At the r2SCAN level, an O atom (neighbours Ga at 1.85 Å (which has 3 O), Ga at 1.87 Å (5 O), Zn at 1.90 Å (4 O); 2.91 Å from the defect) at interstitial H (charge -1; as H on metal; nearest metals Ga at 1.5 Å, In at 3.0 Å, Ga at 3.2 Å, Ga at 3.4 Å and Ga at 3.5 Å) in underdense amorphous InGaZnO$_{4}$ of density 4.75 g/cm³ (remark: not checked against measurements; a learned potential made the glass; usually not the lowest form at this charge; without the cell's charged background, about 0.2 eV higher per unit of positive charge; with the core hole its sign may differ) shows an O 1s binding energy shift in the initial-state approximation, relative to the O mean in the pristine film of -0.55 eV and an initial-state chemical shift of the O 1s XPS binding energy from the same atom's defect-free value of -0.44 eV.
According to r²SCAN on HSE06 geometries, yttrium replacing silicon in α-quartz SiO$_{2}$ [P3$_{2}$21, trigonal] (q = +1, S = 1, approximate C1 symmetry) (remark: a lower, rearranged state exists) has a total net spin on oxygen atoms of 2.02 electrons, a total net spin on silicon atoms of -0.01 electrons and a total net spin on yttrium atoms of -0.01 electrons.
According to HISS, O_i defect in amorphous In-Ga oxide, cation ratio In:Ga = 1:2 (peroxo site, q = 0 geometry: d(O–Ga) = 1.95 Å, d(O–In) = 2.25 Å, d(O′–Ga) = 1.97 Å, d(O′–In) = 2.30 Å, E$_{F}$ = E$_{C}$, vs. ½O$_{2}$) (remark: a learned potential made the glass; not checked against measurements, and a related check on crystals missed; one site in one model) has an energy required to form the defect in charge state 0 of 0.87 eV.
According to HSE06 (partly with r²SCAN force constants) + T-matrix and Boltzmann transport, Se on Si's site in diamond cubic Si [Fd-3m] (charge +2, no free-carrier scattering, 1e20 defects/cm³) (remark: the same calculation in r2SCAN missed its lab check on dopants that give free carriers; from a small supercell, whose images affect the defect strongly) has a relative decrease in lattice thermal conductivity κ$_{L}$ at 300 K of 46 % and a Δ(1/κ) at 300 K of 4.9 m K/kW.
According to ωB97M-V//ωB97X-D3(BJ), dissociative electron attachment to gas-phase Ga(NCO)$_{3}$ forming NCO⁻ and Ga(NCO)$_{2}$ (remark: not checked against measurements) has a 0 K thermochemical threshold energy of 0.71 eV.
According to HSE06-D3(BJ)//r²SCAN+rVV10, the etch step (*N)2SiF2 + CF4(g) → (*N)SiF3 + *N(CF3) (CF4 breaking the Si-N back bond; once the site has reacted with 1 HF) on amorphous Si$_{3}$N$_{4}$ surface bearing 4.3 fluorine atoms and 4.3 NH groups per square nanometer (Si site, starting coordination 2 F (1.58, 1.58 Å) + 2 N (1.72, 1.74 Å), rupture of the 1.72 Å bond, lateral cell area 1.16 nm²) (remark: one patch of a glass that a learned potential made; one site of one small amorphous model; the surface is metastable, as it has a lower form) has a calculated thin-slab bandgap (before the etch step, surface states included) of 5.04 eV, a highest occupied level of the slab relative to the vacuum level before reaction of -6.97 eV, a lowest unoccupied level of the slab relative to the vacuum level before reaction of -1.93 eV and a calculated electronic gap of the thin slab model at the TS geometry, counting surface states of 1.91 eV.
According to rev-vdW-DF2, the reaction MoO2(acac)2* → MoO2(CH3C(O)CC(CH3)O)(acac)* + H* on Mo(110) (acac: acetylacetonate) has a transition-state C–H bond length for the bond being broken of 1.57 Å, a modulus of the imaginary harmonic frequency of the transition structure on a rigid slab of 1121 cm^-1, a q$_{ads}$(TS), net Bader charge of -2.83 e and a ZPE correction to the forward barrier of -0.16 eV.
According to ωB97M-V with measured sublimation enthalpies, the reaction Ru(CH2CHCH2)2(cod)(g) + 39 O3(g) → Ru(s) + 14 CO2(g) + 39 O2(g) + 11 H2O(g) (cod: 1,5-cyclooctadiene) (remark: this method missed its lab check) has a 298 K reaction enthalpy of -159.30 eV.
According to transition-state theory with Eckart tunneling on ωB97M-V//ωB97X-D3(BJ), the gas-phase protolysis SiBr4 + HCl → SiBr3Cl + HBr (remark: this method missed its lab check on rates) has a log₁₀[k$_{∞}$(100 °C)/(cm³ molec⁻¹ s⁻¹)] of -36.3, a log₁₀[k$_{∞}$(200 °C)/(cm³ molec⁻¹ s⁻¹)] of -31.2, a log₁₀[k$_{∞}$(300 °C)/(cm³ molec⁻¹ s⁻¹)] of -27.9 and a log₁₀[k$_{∞}$(400 °C)/(cm³ molec⁻¹ s⁻¹)] of -25.6.
According to HSE06, tungsten replacing hafnium in monoclinic HfO$_{2}$ (charge +1, spin 1/2, about C1 symmetry, nucleus: O with 1 W at 2.08 Å and 3 Hf at 2.19 to 2.31 Å, 2.08 Å from the atom with the most spin, mean of 2 alike) has an oxygen-17 hyperfine interaction tensor eigenvalue closest to zero of 5.23 MHz, an oxygen-17 hyperfine interaction tensor eigenvalue with the middle absolute value of 6.80 MHz, a largest-magnitude principal value of the ¹⁷O hyperfine tensor of -11.3 MHz and an A$_{iso}$^core(¹⁷O) of 2.57 MHz.
At the optB88-vdW//r²SCAN+rVV10 level, ethanol adsorbed on hydroxylated monoclinic ZrO$_{2}$($\bar{1}$11) with 4.5 bridging OH nm⁻² (A = 1.33 nm² per cell) (remark: not checked against measurements; includes a rearrangement of the surface) shows a non-dissociative adsorption energy (negative if bound) of -1.33 eV.
According to PBEsol, rutile TiO2 with 1 Al for Ti and 1 interstitial Li in 16 formula units (lowest arrangement found, stress-free, space group Cm) (remark: not checked against measurements; the rutile cell can't hold a distortion that may lower it) has a lowest zone-centre optical mode frequency (49-atom cell, LO–TO splitting neglected) of 76 cm^-1 and a highest Γ-point optical phonon frequency (49-atom cell, without LO-TO splitting) of 818 cm^-1.
At the HISS level, nitrogen substituting for oxygen in amorphous indium gallium zinc oxide (In:Ga:Zn = 4:1:1) (O site originally coordinated by three In atoms at 2.08, 2.12 and 2.13 Å) (remark: a learned potential made the glass; not checked against measurements, and a related check on crystals missed; a single hole may be bound too weakly; one site in one model) shows a charge-state transition level (0/+1) under the CBM of 1.30 eV, a charge-state transition level (−1/0) under the CBM of -0.39 eV, a charge-state transition level (0/+1) referenced to the VBM of 1.70 eV and a charge-state transition level (−1/0) referenced to the VBM of 3.39 eV.